Simulation summary

Crystal & Symmetry & System & Theory & Remark & Result \\
\hline
gaseous AlEt2Cl⁺ & - & doublet, cation of: chlorodiethylaluminium & ωB97X-D3(BJ) & - & energy of zero-point vibrations 3.528 eV \\
the reaction CH2CNHCH2* → CH2CNHCH* + H* on Ru(0001) & - & - & harmonic transition-state theory on rev-vdW-DF2 & this method missed its lab check on barriers & log10(k$_{f}$/s⁻¹) at 200 °C 9.4; log10(k$_{f}$/s⁻¹) at 300 °C 10.1; log10(k$_{f}$/s⁻¹) at 400 °C 10.6; 300 °C reverse rate constant per site at unit coverages, log10(k/s⁻¹) 7.8 \\
melt-quenched amorphous InGaZnO$_{4}$ (quench rate 3 K/ps) & - & O atom (of a hydroxyl; neighbours Zn at 1.96 Å (which has 4 O), In at 2.17 Å (6 O); H at 0.983 Å; 0.98 Å from the defect) at interstitial H (charge +1; as a hydroxyl; nearest metals Zn at 2.3 Å, Ga at 2.4 Å, In at 2.5 Å, In at 2.8 Å and Zn at 3.0 Å), convolved with a 1 eV broadening function, energies calibrated on the observed peak of ZnO & r2SCAN with a full core hole & such values missed their lab check; a learned potential made the glass; includes a lasting rearrangement of the glass & O K-edge absorption onset at a cross section of 0.25 Mb 533.42 eV; normalized first moment of the O K-edge XAS spectrum over 528–548 eV 538.93 eV; E$_{peak}$ (O K-edge XAS, peak 1 of 2) 536.6 eV; energy position of oxygen K-edge XANES peak 2 of 2 538.5 eV \\
gaseous V(NEtMe)2 & - & name: bis(ethylmethylamido)vanadium & ωB97M-V without VV10//ωB97X-D3(BJ) & - & molecular dipole moment 0.04 D \\
POF$_{3}$* dissociation to PF$_{2}$O* + F* at the (110) surface of molybdenum & - & - & harmonic transition-state theory on rev-vdW-DF2 & this method missed its lab check on barriers & log10(k$_{f}$/s⁻¹) at 200 °C 12.7; log10(k$_{f}$/s⁻¹) at 300 °C 12.7; log10(k$_{f}$/s⁻¹) at 400 °C 12.7; 300 °C reverse rate constant per site at unit coverages, log10(k/s⁻¹) -0.3; log10 of the reaction probability per gas-surface collision at 300 °C 0.0 \\
the gas-phase dissociative electron attachment e⁻ + ZrCl3(NH2) → ZrCl2(NH2) + Cl⁻ & - & - & PBE0-D3(BJ)//ωB97X-D3(BJ) & not checked against measurements & 0 K thermochemical threshold energy 1.40 eV \\
wurtzite AlN & P63mc & interstitial C, charge 0, spin 1, about Cs symmetry, nucleus: C with 1 N at 1.31 Å and 3 Al at 1.91 to 2.27 Å, part of the defect and with the most spin & HSE & the ground state is unsure & smallest-magnitude principal value of the ¹³C hyperfine tensor 16.1 MHz; intermediate-magnitude principal value of the ¹³C hyperfine tensor -30.9 MHz; principal ¹³C hyperfine coupling constant of largest magnitude 44.8 MHz; core polarisation term of the ¹³C isotropic HFCC -45.8 MHz \\
β-Si$_{3}$N$_{4}$(0001) with 6.0 OH/nm² and 6.0 NH/nm² & - & reaction Ru(PhEt)(Et-chd) → RuC8H12(H)* + C8H10* (addition of the surface's N-H to its Et-chd ligand and its Ru, with what it took from the surface in brackets, in which further bonds part too; Ru(PhEt)(Et-chd) = (1-ethyl-1,4-cyclohexadiene)(ethylbenzene)ruthenium), 1.50 nm² supercell & r2SCAN+rVV10 & not checked against measurements; other bonds change too; the path runs on past a lower product; the slab has a lower form & energy change of reaction from isolated reactants to adsorbed products 0.79 eV \\